Crystal, Case, Method, Remark, Result
2×1-reconstructed (100) face of silicon with one hydrogen atom chemisorbed on every dimer atom, "cell's unreacted Si-H bonds (7, held in place) around the step Si-H* + Hf(NEtMe)4 → Si-NEtMe* + HfH(NEtMe)3, in-plane cell area of 1.2 nm²", PBEsol Born charges, "not checked against measurements; rough, from few k-points", "total IR int. of their str. modes (before step, out-of-plane E-field) 95 km/mol"
amorphous SiO2 with 4.1 OH per nm², "cell's unreacted O-H bonds (4, held in place) around the step O-H* + SiCl4 → O-SiCl3* + HCl, 1.5 nm² cell", PBEsol Born charges, "not checked against measurements; one small patch, and a learned potential made the glass; the product may have lower forms; rough, from few k-points", "ΣI_IR of their stretches (after the step, E ∥ surface normal) 38 km/mol"
"hydroxylated α-Al2O3(0001), with 15.3 bridging OH per nm²", "cell's unreacted O-H bonds (12, held in place) around the step O-H* + HfI4 → O-HfI3* + HI, 1.4 nm² cell", PBEsol Born charges, "not checked against measurements; rough, from few k-points", "total IR int. of their str. modes (before step, out-of-plane E-field) 74 km/mol"
2×1-reconstructed (100) face of germanium with one hydrogen atom chemisorbed on every dimer atom, "cell's unreacted Ge-H bonds (4, held in place) around the step Ge-H* + Hf(NMe2)4 → Ge-Hf(NMe2)3* + HNMe2, in-plane cell area of 1.3 nm²", PBEsol Born charges, "not checked against measurements; rough, from few k-points", "total IR int. of their str. modes (before step, out-of-plane E-field) 102 km/mol"